Simulation summary

Within DFT (PBEsol), tetragonal W4N3 [I4/mmm, tetragonal] is found to have a formation energy per atom of -0.10 eV/atom.
monoclinic In2YAlN4 [Pm, monoclinic] was studied in PET-OMAD-S (machine-learned potential), where its formation energy per atom equals -0.72 eV/atom.
orthorhombic In2AlPAs2 [Imm2, orthorhombic] was studied in DFT (PBE), where its formation energy per atom equals -0.32 eV/atom.
Within DFT (PBE), tetragonal LaPdNiGe2 [P4/nmm, tetragonal] is found to have a formation energy per atom of -0.75 eV/atom.
Within DFT (PBE), CoNi2Cu2 [I4/mmm] (remark: doubtful: it includes the strain energy of another functional's geometry) is found to have a formation energy per atom of 0.11 eV/atom.
Within DFT (PBE), orthorhombic W2CrO9 [Cmmm, orthorhombic] is found to have a formation energy per atom of -1.82 eV/atom.
trigonal HfTi2N3 [P-3m1, trigonal] was studied in DFT (PBEsol), where its formation energy per atom equals -1.94 eV/atom.
Within DFT (PBEsol), rhombohedral InGaO3 [R32, rhombohedral] is found to have a formation energy per atom of -1.77 eV/atom.
Within SevenNet-l3i5 (machine-learned potential), Ru2GeSi [P21] is found to have a formation energy per atom of -0.46 eV/atom.
Within DFT (PBEsol), monoclinic Sn2Ge3Se5 [C2/m, monoclinic] is found to have a formation energy per atom of -0.31 eV/atom.
Within BLYP, trigonal MgZn3O4 [P3m1, trigonal] (remark: doubtful: it includes the strain energy of another functional's geometry) is found to have a formation energy per atom of -2.05 eV/atom.
monoclinic NbW2Mo [C2/m, monoclinic] (C2/m ordering, 67% unlike pairs) was studied in SCAN (remark: doubtful: it includes the strain energy of another functional's geometry), where its formation energy per atom equals -0.04 eV/atom.
hexagonal InAlO3 [P63/mmc, hexagonal] was studied in MACE-MPA-0 (machine-learned potential), where its formation energy per atom equals -2.43 eV/atom.
Within DFT (PBEsol), tetragonal Sr2CaHf3O9 [P4/mmm, tetragonal] is found to have a formation energy per atom of -3.34 eV/atom.
Within TPSS, Cs3SbAsI9 [P3m1] is found to have a formation energy per atom of -0.98 eV/atom.
Within PET-OMat-S (machine-learned potential), trigonal Cr2WMoN4 [P3m1, trigonal] is found to have a formation energy per atom of -0.49 eV/atom.
Within PBE+D3(BJ), trigonal In3PAs2 [P3m1, trigonal] is found to have a formation energy per atom of -0.19 eV/atom.
trigonal Hf4CNS2 [P312, trigonal] was studied in DFT (PBE), where its formation energy per atom equals -1.46 eV/atom.
Within SevenNet-l3i5 (machine-learned potential), Mg3Zn4O7 [R3m] (R3m order with 43% unlike pairs) is found to have a formation energy per atom of -1.94 eV/atom.
Within DFT (PBE), orthorhombic Al4TeSeO2 [Fmm2, orthorhombic] is found to have a formation energy per atom of -0.94 eV/atom.
layered perovskite distrontium ruthenate [I4/mmm, tetragonal] was studied in SevenNet-0 (machine-learned potential), where its formation energy per atom equals -2.11 eV/atom.
Within PET-OMat-S (machine-learned potential), rhombohedral AgAuCd2As2 [R3m, rhombohedral] is found to have a formation energy per atom of 0.05 eV/atom.
rhombohedral PbZn4S5 [R3m, rhombohedral] was studied in PET-OMAD-S+D3(BJ) (machine-learned potential), where its formation energy per atom equals -0.73 eV/atom.
Within DFT (PBEsol), orthorhombic Ti2TaVSi4 [Pmmm, orthorhombic] is found to have a formation energy per atom of -0.47 eV/atom.